[ωB97M-V//ωB97X-D3(BJ)] gas-phase dissociation CF2=CFCH=CH2⁺ → CH2CCFCF2⁺ + H, parent molecule: 1,1,2-trifluoro-1,3-butadiene (remark: not checked against measurements): ΔE of dissociation at 0 K = 3.12 eV